Simulation summary

PBEsol run on monoclinic (P21/c) HfO2 with La on 12.5% of the cation sites and F on 6.25% of the anion sites, stress-free, one quasi-random Hf28La4O60F4 cell (remark: not checked against measurements) finished: average ion-clamped dielectric constant ε_∞ = 4.77
HSE06 run on an N vacancy near the interface of pseudomorphic Al0.5Ga0.5N on GaN(0001), 3.6 Å into the GaN from interface 2, the N face, (000-1), of GaN against Al0.5Ga0.5N, at a site bonded to 4 Ga (remark: one site in one model) finished: spin-only total magnetic moment of the supercell, charge state +1 = 0.00 μ_B, closest Ga–Ga distance across the vacancy at charge +1 = 3.19 Å
r²SCAN ΔSCF on r²SCAN+rVV10 geometries run on hydroxylated monoclinic HfO2 (-111) facet with 2.3 terminal OH and 2.3 μ-OH groups per nm², surface O atom (bonded to H and Hf, and to Hf of the adsorbate; accepting an H bond from O; 0.1 Å above the adsorbate-free surface's top heavy atom) beside intact adsorbed Hf(OiPr)4, surface coverage 0.57 nm⁻² (remark: its lab check passed, but had no case like this) finished: O 1s core ionization energy (relative to the vacuum level of the surface with no adsorbate, calibrated using one experimental peak) = 536.76 eV, O 1s chemical shift referenced to the substrate's own O 1s line = 1.55 eV, O 1s XPS shift due to initial-state effects, measured from the substrate's own peak = 0.54 eV, final-state (screening) contribution to the O 1s binding energy shift from the substrate line = 1.01 eV
r²SCAN+rVV10 run on clean AlN(000-1)-2×2 with Al adatoms, reaction Al(CH3)3(g) → Al(CH3)2* + CH3* (dissociative adsorption; Al(CH3)2 goes to the N rest atom and CH3 to the Al adatom) at an adatom and the nearest rest atom (bare Al and bare N), 1.00 nm² cell (remark: not checked against measurements; other bonds change too) finished: E(product) − E(separated reactants) = -5.52 eV
PBEsol on HSE06 geometries run on amorphous Al2O3 with an amorphous HfO2 overlayer, interstitial H (charge +1; 0.7 Å into the amorphous HfO2 from the interface; nearest its centre are H at 0.0 Å, O at 1.0 Å and O at 1.6 Å) in a stack (remark: atoms' shifts narrowly missed their lab check; one small model of the interface; includes a wider rearrangement of the stack) finished: initial-state contribution to the defect-induced O 1s binding-energy shift of an atom 1.0 Å from the defect's center = 0.88 eV, initial-state contribution to the defect-induced O 1s binding-energy shift of an atom 1.6 Å from the defect's center = 0.05 eV, initial-state contribution to the defect-induced Al 2p binding-energy shift of an atom 2.5 Å from the defect's center = 0.30 eV, initial-state contribution to the defect-induced O 1s binding-energy shift of an atom 2.5 Å from the defect's center = 0.18 eV, defect-induced Hf 4f core-level binding energy shift (initial-state approximation, single atom at 2.7 Å from the defect centre, lower-valued of 2 groups there) = -0.07 eV, defect-induced Hf 4f XPS binding energy shift in the initial-state approximation for the one atom of the higher-valued of 2 types located 2.7 Å from the center of the defect = 0.25 eV
PBEsol on HSE06 geometries run on rutile (titanium dioxide), Ru substitutional on Ti (Ru_Ti), charge +1, spin 3/2, about D2h symmetry finished: net spin magnetization summed over all O sites = 1.07 electrons, net spin magnetization summed over all Ru sites = 1.79 electrons, net spin magnetization summed over all Ti sites = 0.14 electrons
RPBE//rev-vdW-DF2 run on H2O/Rh(111) (methylcyclopentadienyl precoverage 1.9 nm⁻²), in-plane cell area 1.57 nm² (remark: the same calculation in rev-vdW-DF2 missed its lab check on clean surfaces; the clean surface's cell may differ in width; it binds differently on the clean surface) finished: shift in adsorption energy vs. the clean surface (positive if weaker) = -0.03 eV
r²SCAN+rVV10 run on Mo(110) with 0.5 ML O in threefold hollows, (2×1), band of the antisymmetric deformation of CH3 bonded to Si (mixed with the antisymmetric deformation of CH3 bonded to N; umbrella of CH3 bonded to N; 7 modes per cell) at the reacting site after the step SiMe3(NMe2) → SiMe3* + NMe2*, in-plane cell area of 1.1 nm² (remark: not checked against measurements; the product may have lower forms) finished: IR band intensity per simulation cell (electric field along the surface normal) = 6.0 km/mol
PBEsol (partly with r²SCAN force constants) + T-matrix and Boltzmann transport run on carbon (C) (Fd-3m, No. 227), Se on a lattice site (Se_C), charge state +1, 1 unpaired electron, free-carrier scattering neglected, defect concentration 1 × 10²⁰ cm⁻³ (remark: the same calculation in r2SCAN missed its lab check on dopants that give free carriers; leaves out scattering by the defect's spin or reorientation; from a small supercell, whose images affect the defect strongly) finished: mean inverse phonon lifetime at 4 THz from the defect mass difference alone = 2.0 ns⁻¹, mean inverse phonon lifetime at 6 THz from the defect mass difference alone = 20 ns⁻¹, mean inverse phonon lifetime at 8 THz from the defect mass difference alone = 240 ns⁻¹, mean inverse phonon lifetime at 12 THz from the defect mass difference alone = 170 ns⁻¹, mean inverse phonon lifetime at 16 THz from the defect mass difference alone = 68 ns⁻¹, mean inverse phonon lifetime at 24 THz from the defect mass difference alone = 79 ns⁻¹
RPBE//rev-vdW-DF2 run on CH3CHC(ads) → CH2CHC(ads) + H(ads) on Al-terminated D023-ZrAl3(110) finished: activation barrier relative to the adsorbed reactant = 1.26 eV
rev-vdW-DF2//r²SCAN+rVV10 run on ScF3(100) at its fivefold site, reaction Sc* + 3 F* + 2 Hacnac(g) → Sc vacancy + ScF(acnac)2(g) + 2 HF(g) (acnac = 4-iminopent-2-en-2-olate) at a top Sc atom (originally bonded to 5 F), 1.62 nm² cell (remark: r2SCAN+rVV10 missed its lab check on which materials etch; includes a rearrangement of the surface; the vacancy's form may be peculiar to r2SCAN+rVV10) finished: net reaction energy per atom removed = 4.56 eV
HSE06 on r²SCAN geometries run on amorphous 2:1:3 indium-gallium-zinc oxide, O atom (bonded to 2 Ga and 1 Zn at 1.84 to 1.93 Å), quenched structure 3, no defects (remark: such values missed their lab check; a learned potential made the glass) finished: ¹⁷O quadrupolar coupling constant C_Q = 6.03 MHz